We ran r²SCAN on Al<sub>2</sub>SiO (I-42d, #122) and found that its crystallographic density D<sub>x</sub> is 2.629 g/cm³, its average nearest-neighbour interatomic distance is 2.072 Å, its unit-cell parameter a is 4.880 Å, its unit-cell edge length c is 10.40 Å and its mean O-site bond distance (CN = 4) is 1.958 Å.
When PtMgIn (F-43m, #216) is calculated with PET-OMat-S (machine-learned potential), the largest normal-mode wavenumber at the simulation cell's Brillouin-zone center is 223.9 cm⁻¹ and the mixing enthalpy with respect to Fm-3m PtIn<sub>2</sub> and Fm-3m PtMg<sub>2</sub> is -39.41 meV atom⁻¹.
When Mg2Y3Al (P-3m1) (on the lattice of Mg2Y3In) is calculated with PBEsol, the phonon contribution to the basal-plane electrical resistivity at room temperature is 51.77 micro-ohm cm, the 300 K lattice-scattering resistivity along c is 53.14 micro-ohm cm, the electron-phonon coupling strength λ is 0.368 and the conduction-electron mean free path at room temperature is 3.487 nm.
We ran BEEF-vdW on SrCaPt<sub>3</sub>Zn (R3m, #160) (+0.75% uniaxial strain along [1-100]) and found that its volume is 20.2 Å^3/atom.